According to r²SCAN ΔSCF, Si at the B position adjacent to Be at the B position in BN (F$\bar{4}$3m, No. 216) (charge 0, atom: Be with 4 N at 1.62 to 1.66 Å, part of the defect) (remark: such values missed their lab check, which had only other elements; functionals differ on Be's initial-state shifts) has an initial-state term of ΔE$_{B}$(Be 1s) (reference: Be on the B site, defect charge -1) of 0.87 eV and a Be 1s XPS shift due to final-state effects (referenced to beryllium substituting for boron in the -1 charge state) of 0.01 eV.